compound, space group, functional, shear modulus μ [GPa], elastic modulus [GPa]
AgMg₂AlS₄ (silver magnesium aluminum sulfide), Pmn2₁, r²SCAN+rVV10, 20, 55
Sr₂La₂O₅ (strontium lanthanum oxide), Cmce, GGA-PBEsol, 48, 125